Simulation summary

* Li3MoO3F3 (R3): DFT-LDA calculated VBM–CBM gap 4.16 eV